Simulation summary

crystal; space group; theory; result
GaHfPd2; P63/mmc; r²SCAN; "plasma frequency 4.74 eV; rms Fermi velocity 5.10 ×10⁵ m/s; resistivity times mean free path 12.5 ×10⁻¹⁶ Ω m²; lowest plasma frequency 3.48 eV; highest plasma frequency 5.26 eV; resistivity times mean free path along best axis 10.6 ×10⁻¹⁶ Ω m²"
AlIr2Sc; Fm-3m; r²SCAN; "plasma frequency 1.62 eV; rms Fermi velocity 5.02 ×10⁵ m/s; resistivity times mean free path 101 ×10⁻¹⁶ Ω m²"
Ir5TiMg2B2; P4/mbm; r²SCAN; "plasma frequency 3.79 eV; rms Fermi velocity 5.67 ×10⁵ m/s; resistivity times mean free path 21.8 ×10⁻¹⁶ Ω m²; lowest plasma frequency 3.07 eV; highest plasma frequency 4.92 eV; resistivity times mean free path along best axis 13.8 ×10⁻¹⁶ Ω m²"
Zn6Rh; Fm-3m; r²SCAN; "plasma frequency 4.42 eV; rms Fermi velocity 6.30 ×10⁵ m/s; resistivity times mean free path 17.1 ×10⁻¹⁶ Ω m²"
YGaGe; I41md; r²SCAN; "plasma frequency 2.72 eV; rms Fermi velocity 4.77 ×10⁵ m/s; resistivity times mean free path 34.5 ×10⁻¹⁶ Ω m²; lowest plasma frequency 2.70 eV; highest plasma frequency 2.74 eV; resistivity times mean free path along best axis 33.4 ×10⁻¹⁶ Ω m²"
RuSc2Ge; P4/mmm; r²SCAN; "plasma frequency 4.78 eV; rms Fermi velocity 6.03 ×10⁵ m/s; resistivity times mean free path 13.2 ×10⁻¹⁶ Ω m²; lowest plasma frequency 3.74 eV; highest plasma frequency 5.23 eV; resistivity times mean free path along best axis 10.8 ×10⁻¹⁶ Ω m²"
LuRa2PoO6; Fm-3m; r²SCAN; "plasma frequency 2.40 eV; rms Fermi velocity 3.56 ×10⁵ m/s; resistivity times mean free path 31.1 ×10⁻¹⁶ Ω m²"
InAu2Mg8; C2/m; r²SCAN; "plasma frequency 5.58 eV; rms Fermi velocity 8.09 ×10⁵ m/s; resistivity times mean free path 13.8 ×10⁻¹⁶ Ω m²; lowest plasma frequency 4.78 eV; highest plasma frequency 6.10 eV; resistivity times mean free path along best axis 12.0 ×10⁻¹⁶ Ω m²"